crystal & space group & system & theory & result \\
\hline
LuTa3O9 & P21/m & - & r²SCAN & largest eigenvalue of κ_lat (r2SCAN, phonon BTE, T = 300 K) 7.73 W m-1 K-1 \\
LaZn4 & Cmcm & - & r²SCAN & clean-limit London penetration depth (r2SCAN, with any spin-orbit correction) 63 nm; coherence length ξ of the defect-free superconductor from r2SCAN, with any correction for spin-orbit interaction 428 nm; product λ⟨ω²⟩ of EPC constant and mean square phonon frequency 87 meV²; logarithmic average phonon frequency ω_log in r2SCAN, including any spin-orbit correction 10.3 meV \\
(310) Zr4TiSiSb2 surface & I4/mcm & - & r²SCAN & E_surf 1.64 J m-2 \\
tetragonal zirconium oxysulfide & P4/nmm & temperature: 300, grain: 20, mass of: S, mass: 16.0 & Boltzmann equation in r2SCAN, with S's mass set to 16 & off-diagonal share of the phonon thermal conductivity at 300 K from r2SCAN Boltzmann transport with one atomic species assigned a different mass 1.42 %; r2SCAN BTE 4ph share of heat-carrying phonon scattering at T = 300 K with mass substitution on one element 2.5 %; κ-weighted median phonon MFP at 300 K with mass substitution on one element (Boltzmann transport, r2SCAN meta-GGA) 47.9 nm; a-axis lattice thermal conductivity κ_lat at 300 K with mass substitution on one element (r2SCAN, phonon BTE) 20.43 W m-1 K-1; κL along b at 300 K (r2SCAN, phonon BTE, modified mass for one element) 20.43 W m-1 K-1; κph ∥ c (300 K, phonon BTE, DFT-r2SCAN, modified mass for one element) 12.82 W m-1 K-1 \\
CaAs2P & P-1 & - & HSE06 & calculated bandgap energy 0.29 eV \\
Nb5CuSn3 & P63/mcm & - & r²SCAN & percentage of the positive CTE contribution offset by negative-Grüneisen modes at 300 K (r2SCAN) 0.00 %; fully quasi-harmonic mean linear thermal expansivity at T = 300 K computed with r2SCAN 8.5 10⁻⁶/K; Eα² at 300 K (Young's modulus E, mean linear CTE α from r2SCAN) 15.4 J/(m³ K²) \\
Gd2H4S & R-3m & - & Boltzmann equation in the hybrid HSE06 & coherence (tunnelling) conductivity normalised to total κL at 300 K (HSE06 + BTE) 0.59 %; HSE06-BTE average phonon linewidth normalized by frequency at 300 K 1.23 % \\
ordered Sc0.25In0.75N & Cm & temperature: 300, mass of: Sc, mass: 114.8 & Boltzmann equation in r2SCAN, with Sc's mass set to 114.8 & directionally averaged κL at 300 K from the r2SCAN phonon BTE with one element's mass altered 77.13 W m-1 K-1; maximum directional κL at 300 K from the r2SCAN phonon Boltzmann transport equation with one element's mass modified 82.95 W m-1 K-1; r2SCAN BTE phonon thermal conductivity κph in the direction of poorest heat conduction at 300 K, with one element assigned a different mass 73.26 W m-1 K-1; lattice thermal conductivity anisotropy κ_max/κ_min at 300 K with one element's mass changed (BTE, r2SCAN) 1.13; κ_lat (avg., isotopically pure, 300 K, r2SCAN-BTE, mass of one element modified) 77.55 W m-1 K-1; r²SCAN BTE mode-averaged phonon linewidth normalized by frequency at 300 K with mass substitution on one element 0.30 % \\
Y3AlO6 & Cmc21 & - & AMSET (on r2SCAN's bands) & electron drift mobility in the photodiode 23.4 cm²/Vs; μh (photodiode) 7.2 cm²/Vs \\
Sb2SeBr & R-3m & - & r2SCAN+rVV10 & a-axis lattice thermal conductivity at 300 K (r2SCAN, phonon BTE) 2.03 W m-1 K-1; lattice contribution to the thermal conductivity along b at 300 K (Boltzmann transport, r2SCAN meta-GGA) 2.03 W m-1 K-1; r2SCAN BTE lattice thermal conductivity along c at 300 K 0.38 W m-1 K-1; Λ50 at 300 K (phonon BTE, r2SCAN) 12.4 nm; directionally averaged lattice thermal conductivity κl at 300 K for a monoisotopic composition (Peierls–Boltzmann equation, r2SCAN) 1.49 W m-1 K-1; four-phonon scattering fraction for heat-carrying modes at 300 K from the Boltzmann transport equation with r2SCAN 13.7 % \\
Ca4PdO6 & R-3c & temperature: 300, mass of: Ca, mass: 137.3 & Boltzmann equation in r2SCAN, with Ca's mass set to 137.3 & off-diagonal share of the phonon thermal conductivity at 300 K from r2SCAN Boltzmann transport with one atomic species assigned a different mass 12.81 %; r2SCAN BTE 4ph share of heat-carrying phonon scattering at T = 300 K with mass substitution on one element 7.9 %; κ-weighted median phonon MFP at 300 K with mass substitution on one element (Boltzmann transport, r2SCAN meta-GGA) 18.5 nm; a-axis lattice thermal conductivity κ_lat at 300 K with mass substitution on one element (r2SCAN, phonon BTE) 2.54 W m-1 K-1; κL along b at 300 K (r2SCAN, phonon BTE, modified mass for one element) 2.54 W m-1 K-1; κph ∥ c (300 K, phonon BTE, DFT-r2SCAN, modified mass for one element) 3.72 W m-1 K-1 \\
hexagonal yttrium fluorosulfide & - & - & HSE06 & calculated bandgap energy 3.57 eV \\
Fe2Ni5 & C2/c & - & r²SCAN & largest local moment 3.08 μ_B; magnetisation μ0M 1.46 T; abs(P(EF)) 67 %; E(lowest non-FM order) − E(FM) 46 meV per magnetic atom \\
(110) B20-type manganese monogermanide surface & - & - & r²SCAN & E_surf 0.87 J m-2 \\
Na5VO5 & Pbcm & - & HSE06 & calculated minimum direct band gap 3.69 eV \\
YCuS2 & Pnma & - & AMSET without the carriers' screening of phonons (r2SCAN's bands fitted to HSE06's, with spin-orbit coupling) & fraction of electron scattering due to polar phonons in the pure crystal at 600 K 98 %; AMSET n-type PF_best/PF_worst at 600 K and the optimal doping for the best axis 64.4; peak n-type thermoelectric power factor S²σ at 600 K along the most favorable axis, from AMSET 32.2 μW/(cm K²); σ (AMSET, ne = 10¹⁹ cm⁻³, T = 600 K) 10 S/cm; electron mobility at n = 10¹⁹ cm⁻³ and 600 K (AMSET) 6 cm²/Vs \\